Computed values

| Compound | Space group | Case | Functional | Relative change in the (001) interplanar spacing [%] |
|---|---|---|---|---|
| tetragonal Mg2SSe | P-4m2 | (001)-plane biaxial strain: +2.4% | DFT (PBE) | -3.492 |
| Ta2WRu9 | P4/mmm | -0.5% biaxial strain in the (001) plane | DFT (PBEsol) | 0.495 |
| tetragonal Li4O10Si2TiZr | P4mm | (001)-plane biaxial strain: -1.2% | DFT (PBEsol) | 1.688 |
| tetragonal Ge2Hf2NiPt | P-4m2 | (001)-plane biaxial strain: -1% | DFT (PBE) | 1.024 |
| Ti4CN | I-4m2 | +0.5% biaxial strain in the (001) plane | DFT (PBEsol) | -0.286 |
| tetragonal Co2B (dicobalt boride) | I4/mcm | (001)-plane biaxial strain: +3% | DFT-LDA | -3.050 |
| BrCsI2Sn perovskite | P4/mmm | (001)-plane biaxial strain: +0.75% | r2SCAN meta-GGA | -0.219 |
| Ba8Sb4OH2 | I4/mmm | +2.4% biaxial strain in the (001) plane | DFT (PBEsol) | -1.111 |